With LAK on r2SCAN geometries, we obtain for an In atom (bonded to 5 O; 3.83 Å from the defect) at interstitial H (charge -1; as a hydroxyl; nearest metals Ga at 2.4 Å, In at 2.6 Å, Ga at 2.9 Å, Ga at 3.0 Å and Ga at 3.1 Å) in indium gallium oxide (amorphous, 1 In per 1 Ga) (remark: such values missed their lab check, which had only other elements; a learned potential made the glass; metals trap two of the electrons, and in HSE06 such forms are almost never as stable as charge +1; includes a lasting rearrangement of the glass) a quadrupole coupling C_Q of ¹¹⁵In of -156 MHz.

With r2SCAN+rVV10, we obtain for a 6-atom Sn cluster on bare TiN(100) (unreacted with the surface) (remark: this method missed its lab check; a larger cell may hold a lower, longer shape) an energy of the heaped or upright form less the flat-lying form of -0.20 eV.

With DD-PBE0, we obtain for interstitial O$_2$ in amorphous In-Zn-O (In:Zn = 1:2) (at a site beside a void where it rests at charge -1 as a superoxide ion, with O bonded to Zn at 2.08 Å, Zn at 2.15 Å, Zn at 2.49 Å, and O bonded to In at 2.22 Å, In at 2.47 Å, Fermi level at the conduction band minimum, against O2 gas) (remark: a learned potential made the glass; not checked against measurements, and a related check on crystals missed; without dispersion; one site in one model; includes a lasting rearrangement of the glass) a formation energy (charge -1) of 0.56 eV.

With r2SCAN+rVV10, we obtain for a 3-atom Au cluster on Ru(0001), with a full layer of H in fcc hollows (lowest-energy structure found, unreacted with the surface) (remark: this method missed its lab check; rests on an intact structure that is metastable against reacting with the surface) a binding energy per atom against isolated adatoms (positive if bound) of 0.55 eV and an energy to detach one atom as an isolated adatom of 1.51 eV.